Calculated properties

InGaAlP3 in Cmc21, (110) surface, 3.9 Å film | PBEsol+D3(BJ) (remark: doubtful: it includes the strain energy of another functional's geometry) | surface energy: 0.9 J/m2
Ga2Al2NP3(11-20) surface in #160, 3.7 Å thin film | HISS (remark: doubtful: it includes the strain energy of another functional's geometry) | surface energy: 0.5 J/m2
Pt8Ge in I4/mmm, (100) surface, 8.3 Å film | PET-MAD-S 1.6 (machine-learned potential) | surface energy: 1.6 J/m2
YbPtSb(110) surface in #216, 11.5 Å thin film | HISS (remark: doubtful: it includes the strain energy of another functional's geometry) | surface energy: 0.7 J/m2
Nb2ZnAl3(10-10) surface in #194, 8.9 Å thin film | r2SCAN | surface energy: 2.0 J/m2
CrB-type YSi in Cmcm, (001) surface, 17.1 Å film | LDA (remark: doubtful: it includes the strain energy of another functional's geometry) | surface energy: 1.5 J/m2
Nb6CN2(10-10) surface in #162, 18.4 Å thin film | PET-OMat-S (machine-learned potential) | surface energy: 2.4 J/m2
ZnHfN2 in P3m1, (11-20) surface, 8.1 Å film | HSE06 | surface energy: 1.7 J/m2
ZrCuGa(010) surface in #62, 8.3 Å thin film | r2SCAN | surface energy: 2.0 J/m2
IrCu3(11-20) surface in #166, 6.5 Å thin film | HSE06 (remark: doubtful: it includes the strain energy of another functional's geometry) | surface energy: 2.0 J/m2
Ta3B2 in P4/mbm, (101) surface, 8.7 Å film | HSE06 (remark: doubtful: it includes the strain energy of another functional's geometry) | surface energy: 4.0 J/m2
LiBaP in P-6m2, (11-20) surface, 17.5 Å film | MACE-MPA-0 (machine-learned potential) | surface energy: 0.7 J/m2
ZrCoGa2 in Cmcm, (001) surface, 9.5 Å film | r2SCAN | surface energy: 2.0 J/m2
La4PdZn(101) surface in #124, 7.0 Å thin film | HSE06 (remark: doubtful: it includes the strain energy of another functional's geometry) | surface energy: 0.7 J/m2
Ga2AlAs3(010) surface in #9, 6.9 Å thin film | PBEsol | surface energy: 0.6 J/m2
Ag3CuIn in Pnma, (100) surface, 7.0 Å film | LDA (remark: doubtful: it includes the strain energy of another functional's geometry) | surface energy: 1.3 J/m2